Simulation summary

formula & symmetry & case & theory & result \\
\hline
Ir (iridium) & Fm$\bar{3}$m, no. 225 & (111) cleavage with V replacing Ir atoms at the fracture plane, vanadium sheet concentration 3.91/nm², equivalent to 1 in every 4 primitive planar cells, neutral supercell, split at an interlayer distance of 2.22 Å & DFT-r2SCAN & unrelaxed W$_{sep}$ at large separation 5.533 J m-2 \\
CoSi$_2$ (cobalt disilicide) & Fm$\bar{3}$m, no. 225 & (111) cleavage with S replacing Si atoms at the fracture plane, CaF2-type structure, S areal density 2.05 nm⁻² or 1 per 4 in-plane primitive cells, neutral supercell, cut between layers spaced 1.53 Å, Si outermost on both faces & DFT-r2SCAN & rigid-body separation energy E$_{sep}$ at a crack opening of 0.25 Å 0.376 J m-2; rigid-body separation energy E$_{sep}$ at a crack opening of 0.4 Å 0.760 J m-2; rigid-body separation energy E$_{sep}$ at a crack opening of 0.45 Å 0.893 J m-2; rigid-body separation energy E$_{sep}$ at a crack opening of 0.65 Å 1.400 J m-2; rigid-body separation energy E$_{sep}$ at a crack opening of 0.9 Å 1.929 J m-2; rigid-body separation energy E$_{sep}$ at a crack opening of 1.4 Å 2.503 J m-2 \\